Relaxed structures from a DFT study of Si on B's site beside an adatom of H in free-standing monolayer h-BN

They can include metastable forms and reference structures, such as a clean host or a free molecule. Learned potentials proposed many of the starting structures, and made any amorphous part.

A slab (B80HN81Si, charge +1, net moment 1 μB), relaxed in HSE06:
163
Lattice="22.4557 0 0 -11.2278 19.4472 0 0 0 16" pbc="T T F"
B 9.98 0.001 6.531
B 12.476 0.001 6.532
N 9.98 1.441 6.545
N 12.476 1.441 6.545
B 11.228 2.16 6.543
N 11.228 3.601 6.548
B 11.228 6.481 6.55
N -3.744 7.923 6.55
N 13.723 7.923 6.549
N 16.218 7.922 6.547
B -4.992 8.644 6.534
B -2.494 8.644 6.528
B 0 8.642 6.53
B 2.495 8.644 6.534
B 4.992 8.644 6.542
B 14.97 8.642 6.546
N -4.991 10.083 6.513
N -2.495 10.083 6.49
N 0 10.083 6.485
N 2.496 10.083 6.495
N 4.991 10.083 6.522
B -6.237 10.804 6.536
B -3.743 10.802 6.495
B -1.249 10.804 6.475
B 1.249 10.804 6.477
B 3.743 10.802 6.502
B 6.237 10.804 6.544
N -3.743 12.244 6.49
N -1.248 12.244 6.459
N 1.248 12.244 6.461
N 3.743 12.244 6.497
B -4.991 12.965 6.53
B -2.494 12.965 6.474
B 0 12.963 6.456
B 2.495 12.965 6.478
B 4.991 12.965 6.536
N -2.495 14.405 6.482
N 0 14.405 6.458
N 2.495 14.405 6.485
B -3.743 15.124 6.527
B -1.249 15.126 6.473
B 1.249 15.126 6.475
B 3.743 15.124 6.532
N -1.248 16.566 6.488
N 1.248 16.566 6.489
B -2.494 17.287 6.526
B 0 17.286 6.493
B 2.494 17.287 6.529
N -2.494 18.727 6.547
N 0 18.727 6.51
N 2.494 18.727 6.549
B 7.488 -0.001 6.611
B 14.968 -0.001 6.612
N 7.485 1.441 6.625
N 14.971 1.441 6.625
B 8.733 2.161 6.581
B 13.723 2.162 6.579
N 8.733 3.601 6.58
N 13.723 3.601 6.576
B 7.485 4.32 6.61
B 9.979 4.322 6.557
B 12.477 4.322 6.555
B 14.971 4.32 6.604
N 4.991 5.761 6.632
N 7.485 5.762 6.585
N 9.98 5.762 6.554
N 12.476 5.762 6.55
N 14.971 5.762 6.577
N 17.465 5.761 6.624
B -3.745 6.483 6.611
B -1.249 6.486 6.636
B 1.25 6.485 6.638
B 3.745 6.483 6.618
B 6.237 6.482 6.588
B 8.734 6.483 6.562
B 13.722 6.483 6.556
B 16.219 6.482 6.58
N -1.248 7.923 6.555
N 1.248 7.923 6.557
N 3.744 7.924 6.557
N 6.238 7.922 6.556
N 8.733 7.923 6.557
N 11.228 7.923 6.555
B 7.486 8.642 6.555
B 9.98 8.644 6.564
B 12.476 8.644 6.56
N 7.486 10.084 6.558
N 9.981 10.084 6.588
N 12.475 10.084 6.584
N 14.97 10.084 6.55
B 8.735 10.805 6.591
B 11.228 10.803 6.614
B 13.721 10.805 6.586
N -6.237 12.243 6.553
N 6.238 12.243 6.56
N 8.734 12.245 6.636
N 13.722 12.245 6.631
B -7.484 12.961 6.616
B 7.484 12.961 6.622
N -4.99 14.405 6.555
N 4.99 14.404 6.561
B -6.235 15.124 6.638
B 6.235 15.124 6.643
N -3.742 16.566 6.553
N 3.742 16.566 6.557
B -4.988 17.286 6.636
B 4.988 17.286 6.64
B 6.236 2.162 6.7
B 16.22 2.162 6.699
N 6.238 3.601 6.673
N 16.218 3.601 6.669
B 4.991 4.321 6.702
B 17.465 4.321 6.697
N -2.498 5.767 6.667
N 0 5.767 6.693
N 2.498 5.767 6.671
N 11.228 12.244 6.679
B 9.98 12.966 6.708
B 12.476 12.966 6.705
N -7.482 14.4 6.672
N 7.482 14.4 6.677
N -6.233 16.563 6.695
N 6.233 16.563 6.699
N -4.984 18.727 6.667
N 4.984 18.727 6.67
B 5.004 0 6.79
B 17.452 0 6.793
N 4.992 1.442 6.809
N 17.463 1.442 6.809
N 3.745 3.602 6.809
N 18.711 3.602 6.806
B -2.501 4.333 6.787
B 0 4.333 6.837
B 2.501 4.333 6.79
N 9.981 14.403 6.815
N 12.475 14.403 6.813
B -8.727 15.115 6.794
B 8.728 15.115 6.797
B -7.474 17.279 6.842
B 7.474 17.279 6.846
B 3.744 2.16 6.917
B 18.712 2.16 6.917
N -1.256 3.624 6.901
N 1.257 3.624 6.901
B 11.228 15.124 6.922
N -8.717 16.547 6.909
N 8.717 16.547 6.913
N -7.46 18.723 6.908
N 7.46 18.723 6.911
N 2.504 1.445 7.132
N 19.951 1.446 7.133
N 11.228 16.556 7.139
B -1.261 2.208 7.155
B 1.261 2.208 7.154
B -9.944 17.252 7.165
B 9.945 17.252 7.167
B -8.686 19.435 7.162
B 8.686 19.435 7.164
N 0 1.578 7.418
N -9.86 18.658 7.43
N 9.86 18.658 7.432
Si 0 0.001 8.063
H 0.002 0.011 9.544

A slab (B80HN81Si, charge +1, net moment 1 μB), relaxed in HSE06:
163
Lattice="22.4557 0 0 -11.2278 19.4472 0 0 0 16" pbc="T T F"
B 9.981 0.002 6.939
B 12.473 0.003 6.936
B -4.992 8.644 6.939
B -2.496 8.644 6.93
B 0.001 8.644 6.929
B 2.497 8.644 6.932
B 4.993 8.643 6.942
N -4.991 10.083 6.918
N -2.495 10.083 6.891
N 0.001 10.083 6.883
N 2.497 10.083 6.892
N 4.992 10.083 6.918
B -6.238 10.802 6.939
B -3.743 10.804 6.897
B -1.247 10.804 6.874
B 1.249 10.804 6.874
B 3.744 10.803 6.897
B 6.239 10.8 6.939
N -3.743 12.245 6.891
N -1.247 12.245 6.857
N 1.25 12.245 6.857
N 3.746 12.246 6.892
B -4.99 12.964 6.93
B -2.495 12.965 6.873
B 0.001 12.965 6.853
B 2.497 12.965 6.875
B 4.991 12.962 6.933
N -2.495 14.407 6.881
N 0.002 14.407 6.856
N 2.499 14.407 6.885
B -3.741 15.126 6.928
B -1.247 15.127 6.872
B 1.248 15.127 6.874
B 3.742 15.125 6.936
N -1.247 16.568 6.889
N 1.25 16.568 6.89
B -2.493 17.288 6.929
B 0 17.288 6.895
B 2.493 17.288 6.931
N 0.001 18.729 6.915
B 7.491 0.002 7.014
B 14.962 0.004 7.011
N 7.485 1.442 7.031
N 9.98 1.442 6.957
N 12.476 1.442 6.952
N 14.972 1.442 7.021
B 8.734 2.163 6.992
B 11.227 2.163 6.955
B 13.719 2.164 6.982
N 8.733 3.602 6.995
N 11.228 3.602 6.965
N 13.723 3.602 6.984
B 7.488 4.323 7.02
B 9.98 4.323 6.975
B 12.473 4.323 6.97
B 14.966 4.324 7.006
N 4.991 5.761 7.033
N 7.486 5.762 6.996
N 9.981 5.762 6.973
N 12.475 5.762 6.969
N 14.97 5.762 6.985
N 17.465 5.76 7.023
B -3.746 6.486 7.011
B -1.248 6.487 7.038
B 1.251 6.487 7.037
B 3.748 6.486 7.016
B 6.24 6.482 6.994
B 8.734 6.482 6.976
B 11.227 6.482 6.968
B 13.721 6.483 6.97
B 16.216 6.483 6.984
N -3.743 7.922 6.953
N -1.247 7.922 6.957
N 1.249 7.922 6.957
N 3.745 7.923 6.956
N 6.239 7.922 6.96
N 8.734 7.922 6.967
N 11.228 7.923 6.97
N 13.723 7.923 6.964
N 16.218 7.922 6.955
B 7.487 8.641 6.958
B 9.981 8.64 6.972
B 12.475 8.641 6.971
B 14.969 8.642 6.955
N 7.487 10.083 6.955
N 9.981 10.083 6.986
N 12.475 10.083 6.986
N 14.969 10.084 6.955
B 8.734 10.799 6.985
B 11.228 10.799 7.008
B 13.723 10.801 6.985
N -6.239 12.244 6.952
N 6.24 12.244 6.953
N 8.735 12.244 7.024
N 13.721 12.245 7.023
B -7.483 12.959 7.011
B 7.485 12.955 7.014
N -4.991 14.406 6.956
N 4.995 14.407 6.965
B -6.234 15.123 7.037
N -3.743 16.567 6.955
N 3.747 16.569 6.964
B -4.984 17.287 7.035
N -2.494 18.728 6.953
N 2.496 18.729 6.95
B 6.242 2.164 7.099
B 16.21 2.167 7.088
N 6.239 3.602 7.077
N 16.217 3.601 7.06
B 4.995 4.323 7.1
B 17.46 4.325 7.087
N -2.497 5.764 7.067
N 0 5.764 7.095
N 2.499 5.766 7.068
N 11.228 12.244 7.062
B 9.982 12.954 7.09
B 12.476 12.958 7.088
N -7.485 14.402 7.066
N 7.485 14.401 7.08
B 6.235 15.119 7.057
N -6.236 16.565 7.094
N 6.24 16.567 7.133
B 4.983 17.287 7.056
N -4.985 18.728 7.066
N 4.987 18.729 7.079
B 5.008 0.003 7.179
B 17.438 0.008 7.207
N 4.992 1.442 7.199
N 17.464 1.442 7.202
N 3.745 3.602 7.199
N 18.711 3.599 7.192
B -2.504 4.337 7.184
B 0.003 4.339 7.237
B 2.507 4.336 7.181
N 9.981 14.403 7.203
N 12.473 14.405 7.193
B -8.724 15.11 7.184
B 8.726 15.097 7.208
B -7.469 17.28 7.236
B 3.752 2.166 7.3
B 18.698 2.171 7.302
N -1.257 3.619 7.309
N 1.256 3.621 7.293
B 11.23 15.107 7.303
N -8.722 16.549 7.309
B 7.463 17.274 7.308
N -7.464 18.724 7.292
N 8.722 16.546 7.384
N 7.462 18.727 7.383
N 2.501 1.444 7.508
N 19.953 1.442 7.549
B 1.271 2.214 7.532
N 11.225 16.558 7.549
B -8.675 19.441 7.532
B 19.858 0.029 7.649
B -1.259 2.219 7.568
B -9.935 17.247 7.568
B 9.954 17.183 7.65
N -0.002 1.565 7.81
N -9.873 18.662 7.81
N 9.8 18.623 8.222
Si 0.116 0.066 8.575
H 9.415 18.401 9.147

A slab (B80HN81Si), relaxed in HSE06:
163
Lattice="22.4557 0 0 -11.2278 19.4472 0 0 0 16" pbc="T T F"
H 10.612 19.092 6.898
N 17.464 5.764 7.639
B -3.743 6.486 7.63
B 16.216 6.484 7.635
N -3.743 7.925 7.609
N -1.246 7.926 7.641
N 13.722 7.922 7.648
N 16.217 7.923 7.614
B -4.99 8.644 7.604
B -2.494 8.645 7.616
B 14.97 8.643 7.623
N -4.989 10.084 7.596
N -2.494 10.085 7.608
N 0.002 10.085 7.647
N 14.971 10.083 7.613
B -6.237 10.803 7.603
B -3.741 10.805 7.601
B -1.246 10.805 7.626
B 13.723 10.802 7.633
N -6.236 12.243 7.607
N -3.741 12.245 7.607
N -1.246 12.245 7.63
N 13.724 12.242 7.636
B -7.482 12.962 7.627
B -4.988 12.965 7.614
B -2.493 12.965 7.625
N -7.48 14.401 7.649
N -4.987 14.405 7.638
N -2.493 14.406 7.645
N 9.954 18.712 7.57
B 9.978 0 7.742
B 12.472 0.001 7.724
B 14.964 0.003 7.719
B 17.451 0.006 7.721
B 19.92 0.023 7.678
N 12.473 1.441 7.726
N 14.968 1.442 7.71
N 17.463 1.444 7.711
B 11.224 2.161 7.741
B 13.719 2.163 7.713
B 16.214 2.165 7.701
B 18.71 2.169 7.733
N 11.225 3.601 7.737
N 13.72 3.602 7.7
N 16.215 3.604 7.682
N 18.711 3.606 7.705
B -2.496 4.331 7.703
B 12.472 4.322 7.711
B 14.967 4.323 7.679
B 17.463 4.325 7.674
N -2.496 5.768 7.653
N 0.001 5.768 7.733
N 9.978 5.761 7.744
N 12.473 5.762 7.696
N 14.969 5.763 7.657
B -1.246 6.486 7.672
B 1.249 6.485 7.742
B 11.225 6.481 7.711
B 13.721 6.482 7.666
N 1.249 7.925 7.699
N 3.743 7.923 7.746
N 8.731 7.921 7.737
N 11.227 7.921 7.695
B 0.002 8.645 7.661
B 2.496 8.643 7.713
B 4.989 8.641 7.743
B 7.484 8.64 7.741
B 9.979 8.64 7.71
B 12.474 8.641 7.665
N 2.496 10.084 7.694
N 4.99 10.082 7.725
N 7.485 10.081 7.726
N 9.98 10.081 7.698
N 12.475 10.082 7.655
B 1.249 10.805 7.669
B 3.743 10.803 7.708
B 6.237 10.8 7.724
B 8.732 10.8 7.711
B 11.228 10.8 7.677
N 1.249 12.245 7.668
N 3.744 12.245 7.703
N 6.237 12.242 7.719
N 8.733 12.241 7.709
N 11.229 12.241 7.679
B 0.001 12.965 7.654
B 2.496 12.965 7.688
B 4.99 12.963 7.713
B 7.484 12.958 7.718
B 9.982 12.959 7.699
B 12.477 12.961 7.67
N 0.002 14.406 7.667
N 2.496 14.406 7.693
N 4.991 14.405 7.713
N 7.484 14.4 7.721
N 9.982 14.401 7.708
N 12.478 14.401 7.701
B -8.725 15.12 7.699
B -6.234 15.125 7.669
B -3.74 15.126 7.658
B -1.246 15.126 7.667
B 1.248 15.126 7.687
B 3.743 15.125 7.707
B 6.237 15.122 7.716
B 8.731 15.11 7.719
B 11.234 15.119 7.73
N -6.232 16.564 7.729
N -3.74 16.566 7.696
N -1.246 16.566 7.691
N 1.248 16.567 7.702
N 3.743 16.567 7.713
N 6.239 16.567 7.709
N 8.73 16.554 7.702
B 9.98 17.239 7.677
B -4.987 17.287 7.738
B -2.494 17.287 7.71
B 0 17.287 7.706
B 2.494 17.287 7.712
B 4.987 17.287 7.716
B 7.481 17.284 7.698
N -2.495 18.727 7.743
N -0.001 18.727 7.724
N 2.492 18.728 7.719
N 4.984 18.728 7.722
N 7.474 18.73 7.703
B 7.484 0 7.782
N 7.482 1.44 7.812
N 9.978 1.441 7.757
N 19.962 1.446 7.783
B 8.728 2.16 7.787
N -1.252 3.619 7.783
N 8.73 3.6 7.789
B 0.002 4.33 7.813
B 7.481 4.319 7.812
B 9.977 4.32 7.757
N 2.495 5.764 7.794
N 4.988 5.759 7.814
N 7.483 5.76 7.789
B 3.742 6.481 7.785
B 6.235 6.479 7.788
B 8.73 6.48 7.757
N 6.236 7.92 7.758
N -8.719 16.553 7.779
N 11.234 16.564 7.78
B -7.477 17.284 7.809
N -4.989 18.726 7.79
B 4.991 -0.002 7.872
N 4.986 1.438 7.923
B -1.239 2.19 7.944
B 6.231 2.158 7.865
N 1.247 3.61 7.907
N 3.739 3.598 7.925
N 6.235 3.599 7.857
B 2.494 4.323 7.874
B 4.985 4.317 7.866
B -9.95 17.278 7.941
N -7.478 18.722 7.904
B 3.731 2.154 8
N 2.488 1.436 8.14
B 1.234 2.177 8.11
B -8.726 19.427 8.108
N -0.028 1.517 8.263
N -9.928 18.664 8.262
Si 11.116 19.382 9.102

A slab (B80HN81Si, charge +2), relaxed in rev-vdW-DF2:
163
Lattice="22.5838 0 0 -11.2919 19.5581 0 0 0 16" pbc="T T F"
N 10.038 1.451 6.84
B 11.29 2.177 6.828
N 8.783 3.623 6.84
N 11.291 3.623 6.809
B 10.038 4.348 6.808
B 12.542 4.349 6.812
N 7.529 5.795 6.835
N 10.037 5.795 6.791
N 12.545 5.795 6.792
N 15.052 5.795 6.841
B 8.785 6.519 6.803
B 11.29 6.518 6.784
B 13.796 6.52 6.803
N 6.275 7.968 6.828
N 8.783 7.967 6.799
N 11.291 7.967 6.787
N 13.799 7.967 6.794
N 16.307 7.967 6.825
B 5.023 8.694 6.84
B 7.53 8.689 6.815
B 10.037 8.687 6.802
B 12.544 8.688 6.798
B 15.051 8.69 6.808
B 17.559 8.695 6.836
N -5.021 10.14 6.826
N -2.51 10.141 6.841
N 2.511 10.142 6.843
N 5.02 10.141 6.835
N 7.529 10.14 6.835
N 10.037 10.138 6.839
N 12.545 10.138 6.832
N 15.053 10.139 6.822
B -3.765 10.865 6.833
B -1.255 10.867 6.84
B 1.256 10.867 6.841
B 3.766 10.865 6.841
B 16.309 10.859 6.835
N -3.764 12.313 6.841
N -1.254 12.315 6.833
N 1.257 12.315 6.838
B -2.508 13.038 6.84
B 0.001 13.039 6.835
N 0.002 14.489 6.839
B -1.252 15.212 6.844
N 0.001 18.835 6.849
B 7.544 0.004 6.933
B 10.041 0.004 6.852
B 12.541 0.004 6.866
N 7.53 1.451 6.921
N 12.545 1.451 6.852
B 8.788 2.178 6.862
B 13.792 2.179 6.882
N 6.276 3.624 6.942
N 13.798 3.623 6.853
B 7.534 4.35 6.867
B 15.045 4.352 6.882
N 5.022 5.796 6.915
N 17.559 5.796 6.93
B 3.775 6.531 6.925
B 6.279 6.522 6.854
B 16.301 6.523 6.859
B 18.806 6.533 6.939
N -3.768 7.971 6.873
N -1.257 7.971 6.915
N 1.256 7.971 6.91
N 3.767 7.971 6.87
B -2.514 8.698 6.873
B 0 8.699 6.89
B 2.513 8.698 6.871
N 0 10.142 6.85
B 6.274 10.859 6.85
B 8.783 10.855 6.866
B 11.291 10.853 6.87
B 13.8 10.856 6.853
N -6.273 12.309 6.871
N 3.766 12.315 6.858
N 6.274 12.311 6.897
N 8.783 12.31 6.942
N 13.799 12.309 6.923
B -5.016 13.032 6.873
B 2.509 13.038 6.855
B 5.017 13.032 6.901
B 15.06 13.02 6.934
N -5.017 14.485 6.916
N -2.509 14.488 6.852
N 2.512 14.489 6.875
B -3.758 15.209 6.892
B 1.254 15.212 6.858
B 3.759 15.209 6.934
N -3.761 16.66 6.916
N -1.253 16.662 6.85
N 1.256 16.662 6.866
B -2.503 17.386 6.879
B 0 17.387 6.851
B 2.503 17.387 6.911
N -2.505 18.835 6.88
N 2.506 18.836 6.911
B 15.037 0.006 6.976
N 15.052 1.452 6.957
B 6.288 2.181 6.984
B 16.289 2.185 7.029
N 16.304 3.624 6.973
B 5.032 4.355 6.982
B 17.546 4.358 7.013
N -2.519 5.807 7.028
N 2.516 5.807 7.006
B -1.261 6.536 7.004
B 1.261 6.535 6.994
N 11.291 12.308 6.96
B 7.524 13.019 6.963
B 10.037 13.015 7.016
B 12.547 13.017 7.003
N -7.522 14.473 7.025
N 5.02 14.487 6.961
B -6.262 15.198 7.004
N 3.764 16.662 6.966
B -5.002 17.383 6.998
N -5.005 18.834 7.011
B 5.06 0.006 7.123
N 5.026 1.452 7.107
N 3.77 3.627 7.105
B 2.535 4.38 7.121
N -0.001 5.806 7.072
N 7.523 14.476 7.07
N 12.547 14.474 7.149
B 6.263 15.196 7.064
N -6.264 16.654 7.074
B 5 17.384 7.069
N 5.006 18.836 7.078
B 17.514 0.012 7.212
N 17.553 1.454 7.18
B 3.793 2.19 7.204
N 18.808 3.629 7.156
B 0.002 4.388 7.23
B 20.045 4.385 7.164
N 10.036 14.475 7.171
B 8.767 15.162 7.205
B 13.82 15.167 7.159
N 6.268 16.658 7.163
B -7.492 17.366 7.229
B 18.779 2.199 7.281
N -1.276 3.665 7.321
N 1.27 3.662 7.274
B 11.294 15.164 7.274
N -8.756 16.62 7.318
N -7.486 18.827 7.274
N 2.521 1.456 7.421
N 8.759 16.624 7.421
B 7.487 17.361 7.351
N 7.485 18.831 7.423
B 2.617 0.007 7.474
N 20.053 1.462 7.548
B 1.315 2.263 7.475
N 11.292 16.635 7.544
B -1.311 2.277 7.557
B -9.975 17.284 7.553
B 19.92 0.045 7.667
N -0.006 1.622 7.743
B 9.999 17.228 7.665
N -9.89 18.742 7.74
Si 0.049 0.028 8.007
N 9.856 18.728 8.214
H 9.625 18.594 9.216

A slab (B80HN81Si, charge +1, net moment 1 μB), relaxed in rev-vdW-DF2:
163
Lattice="22.5838 0 0 -11.2919 19.5581 0 0 0 16" pbc="T T F"
H 10.483 19.091 6.948
N 16.309 7.969 7.849
B -5.021 8.695 7.847
N -5.018 10.142 7.84
N -2.508 10.143 7.85
B -6.272 10.862 7.848
B -3.763 10.866 7.844
N 10.012 18.819 7.83
B 10.038 0.003 7.938
B 12.541 0.004 7.905
B 15.041 0.006 7.908
B 17.533 0.011 7.938
B 19.995 0.036 7.945
N 10.036 1.45 7.947
N 12.543 1.451 7.908
N 15.05 1.453 7.908
N 17.558 1.455 7.949
B 11.288 2.176 7.924
B 13.792 2.178 7.903
B 16.295 2.184 7.921
N 11.289 3.623 7.919
N 13.797 3.624 7.895
N 16.305 3.627 7.909
B 10.035 4.347 7.939
B 12.541 4.349 7.899
B 15.047 4.352 7.89
B 17.553 4.357 7.919
N -2.514 5.807 7.925
N 10.036 5.794 7.925
N 12.544 5.795 7.887
N 15.052 5.797 7.873
N 17.561 5.8 7.885
B -3.771 6.53 7.886
B -1.256 6.531 7.942
B 8.782 6.517 7.939
B 11.289 6.518 7.898
B 13.796 6.52 7.871
B 16.304 6.524 7.866
N -3.766 7.973 7.86
N -1.254 7.973 7.897
N 1.257 7.972 7.94
N 6.274 7.966 7.946
N 8.782 7.965 7.919
N 11.291 7.966 7.888
N 13.8 7.967 7.861
B -2.51 8.697 7.866
B 0.002 8.698 7.903
B 2.513 8.696 7.931
B 5.021 8.692 7.937
B 7.528 8.688 7.924
B 10.036 8.687 7.899
B 12.545 8.688 7.872
B 15.053 8.691 7.851
N 0.002 10.143 7.875
N 2.511 10.143 7.898
N 5.02 10.14 7.91
N 7.528 10.137 7.908
N 10.037 10.136 7.896
N 12.547 10.137 7.874
N 15.056 10.139 7.85
B -1.253 10.868 7.857
B 1.257 10.867 7.879
B 3.766 10.865 7.896
B 6.273 10.859 7.905
B 8.783 10.855 7.904
B 11.292 10.855 7.892
B 13.802 10.858 7.868
N -6.27 12.311 7.862
N -3.762 12.315 7.851
N -1.252 12.316 7.854
N 1.257 12.316 7.867
N 3.766 12.314 7.883
N 6.273 12.309 7.898
N 8.783 12.308 7.91
N 11.293 12.307 7.911
N 13.803 12.308 7.888
B -7.522 13.027 7.889
B -5.015 13.036 7.867
B -2.507 13.039 7.858
B 0.002 13.04 7.861
B 2.51 13.039 7.872
B 5.018 13.034 7.889
B 7.526 13.023 7.908
B 10.039 13.021 7.923
B 12.55 13.023 7.921
N -7.52 14.478 7.928
N -5.014 14.486 7.9
N -2.506 14.488 7.876
N 0.002 14.489 7.867
N 2.512 14.489 7.871
N 5.02 14.487 7.886
N 7.525 14.477 7.916
B -6.264 15.205 7.945
B -3.758 15.211 7.905
B -1.252 15.213 7.88
B 1.255 15.213 7.873
B 3.762 15.211 7.88
B 6.269 15.203 7.898
B 8.776 15.178 7.939
N 8.776 16.641 7.928
N -3.759 16.661 7.943
N -1.252 16.662 7.899
N 1.256 16.662 7.883
N 3.764 16.662 7.886
N 6.274 16.661 7.896
B 10.028 17.298 7.946
B -2.505 17.386 7.933
B 0 17.387 7.897
B 2.505 17.387 7.889
B 5.009 17.386 7.898
B 7.513 17.376 7.906
N -0.001 18.835 7.91
N 2.505 18.836 7.898
N 5.008 18.837 7.915
N 7.508 18.838 7.927
B 7.536 0.002 8.012
N 7.528 1.45 8.029
B 8.783 2.175 7.984
B 18.798 2.194 7.997
N 8.781 3.622 7.978
N 18.813 3.631 7.97
B 7.53 4.347 8.007
B -2.523 4.371 7.98
N 0.001 5.805 8.013
N 2.513 5.803 8.046
N 5.02 5.795 8.028
N 7.528 5.794 7.978
B 1.26 6.53 8.001
B 3.77 6.525 8.01
B 6.275 6.519 7.983
N 3.766 7.97 7.957
N 10.039 14.478 7.95
N 12.551 14.477 7.973
B -8.768 15.188 7.983
B 11.299 15.183 7.999
N -6.264 16.656 8.016
B -5.007 17.384 8.003
N -5.01 18.833 8.048
N -2.507 18.835 7.958
B 5.04 0.002 8.141
N 20.07 1.458 8.069
B 6.278 2.176 8.09
N 6.274 3.622 8.07
N -1.265 3.652 8.081
B 5.024 4.349 8.09
B 0.003 4.371 8.108
B 2.522 4.364 8.14
N -8.762 16.637 8.084
N 11.298 16.652 8.07
B -7.505 17.376 8.11
N 5.021 1.45 8.173
B -1.274 2.234 8.225
N 1.261 3.645 8.204
N 3.766 3.623 8.173
B -9.994 17.338 8.227
N -7.505 18.828 8.206
B 3.773 2.178 8.253
N 2.51 1.449 8.405
B 1.273 2.222 8.394
B -8.731 19.549 8.395
N -0.024 1.565 8.528
N -9.949 18.755 8.528
Si 11.206 19.509 9.052

A slab (B80HN81Si), relaxed in rev-vdW-DF2:
163
Lattice="22.5838 0 0 -11.2919 19.5581 0 0 0 16" pbc="T T F"
B 10.038 0.001 6.549
B -5.02 8.693 6.545
B -2.51 8.693 6.532
B 0 8.693 6.528
B 2.51 8.693 6.532
B 5.019 8.693 6.544
N -5.019 10.141 6.521
N -2.51 10.141 6.493
N 0 10.141 6.484
N 2.51 10.141 6.494
N 5.019 10.141 6.523
B -6.274 10.865 6.544
B -3.765 10.865 6.499
B -1.255 10.865 6.476
B 1.255 10.865 6.477
B 3.764 10.865 6.502
B 6.274 10.865 6.546
N -3.764 12.314 6.493
N -1.255 12.314 6.461
N 1.255 12.314 6.462
N 3.764 12.314 6.497
B -5.019 13.038 6.531
B -2.51 13.039 6.476
B 0 13.039 6.459
B 2.51 13.039 6.48
B 5.019 13.038 6.536
N -2.51 14.488 6.485
N 0 14.488 6.464
N 2.509 14.488 6.489
B -3.764 15.212 6.529
B -1.255 15.212 6.479
B 1.255 15.212 6.481
B 3.764 15.212 6.534
N -1.255 16.661 6.497
N 1.255 16.661 6.5
B -2.509 17.385 6.534
B 0 17.386 6.505
B 2.509 17.385 6.539
N 0 18.834 6.528
B 7.531 0.001 6.618
B 12.546 0.001 6.552
B 15.052 0.001 6.625
N 7.527 1.449 6.636
N 10.037 1.449 6.567
N 12.547 1.449 6.57
N 15.056 1.449 6.643
B 8.782 2.174 6.599
B 11.292 2.174 6.569
B 13.802 2.174 6.603
N 8.782 3.622 6.601
N 11.292 3.622 6.577
N 13.801 3.622 6.605
B 7.528 4.346 6.624
B 10.037 4.346 6.583
B 12.547 4.346 6.585
B 15.056 4.346 6.629
N 5.019 5.794 6.634
N 7.528 5.795 6.599
N 10.037 5.795 6.579
N 12.546 5.795 6.581
N 15.056 5.795 6.602
N 17.565 5.794 6.638
B -3.766 6.522 6.618
B -1.256 6.522 6.634
B 1.256 6.522 6.634
B 3.766 6.522 6.616
B 6.273 6.519 6.596
B 8.783 6.519 6.581
B 11.292 6.519 6.577
B 13.801 6.519 6.583
B 16.31 6.519 6.599
N -3.765 7.969 6.557
N -1.255 7.969 6.554
N 1.255 7.969 6.554
N 3.765 7.969 6.556
N 6.274 7.968 6.563
N 8.783 7.968 6.572
N 11.292 7.968 6.578
N 13.801 7.968 6.573
N 16.31 7.967 6.564
B 7.528 8.692 6.564
B 10.037 8.693 6.581
B 12.546 8.692 6.581
B 15.055 8.692 6.564
N 7.529 10.141 6.564
N 10.037 10.141 6.599
N 12.546 10.141 6.599
N 15.055 10.141 6.562
B 8.783 10.866 6.597
B 11.292 10.866 6.624
B 13.8 10.866 6.596
N -6.273 12.313 6.555
N 6.273 12.313 6.559
N 8.783 12.314 6.637
N 13.8 12.314 6.634
B -7.527 13.035 6.616
B 7.527 13.035 6.62
N -5.018 14.487 6.554
N 5.018 14.487 6.56
B -6.271 15.209 6.633
B 6.271 15.209 6.64
N -3.763 16.661 6.555
N 3.763 16.661 6.562
B -5.016 17.384 6.634
B 5.015 17.384 6.641
N -2.508 18.834 6.559
N 2.508 18.834 6.564
B 6.273 2.174 6.705
B 16.311 2.174 6.712
N 6.274 3.622 6.681
N 16.31 3.622 6.687
B 5.019 4.346 6.704
B 17.565 4.346 6.709
N -2.512 5.8 6.668
N 0 5.8 6.688
N 2.512 5.8 6.666
N 11.292 12.314 6.682
B 10.038 13.039 6.707
B 12.546 13.039 6.705
N -7.525 14.482 6.666
N 7.525 14.482 6.671
N -6.269 16.658 6.687
N 6.268 16.658 6.694
N -5.013 18.834 6.667
N 5.012 18.834 6.675
B 5.032 0 6.784
B 17.552 0 6.792
N 5.021 1.45 6.806
N 17.563 1.45 6.814
N 3.766 3.623 6.806
N 18.817 3.623 6.811
B -2.516 4.357 6.787
B 0 4.359 6.831
B 2.516 4.357 6.784
N 10.037 14.485 6.809
N 12.546 14.485 6.807
B -8.776 15.2 6.785
B 8.776 15.2 6.789
B -7.517 17.379 6.829
B 7.517 17.379 6.836
B 3.766 2.174 6.913
B 18.818 2.174 6.918
N -1.264 3.645 6.897
N 1.264 3.645 6.895
B 11.292 15.21 6.915
N -8.767 16.641 6.895
N 8.767 16.641 6.9
N -7.504 18.83 6.894
N 7.504 18.83 6.901
N 2.519 1.454 7.126
N 20.065 1.454 7.131
N 11.292 16.65 7.128
B -8.734 19.546 7.149
B -1.268 2.221 7.152
B 1.268 2.221 7.15
B -10.002 17.349 7.15
B 10.003 17.349 7.153
B 8.735 19.546 7.154
N 0 1.588 7.414
N -9.917 18.764 7.413
N 9.918 18.764 7.416
Si 0.001 0 8.049
H 0.003 0 9.541
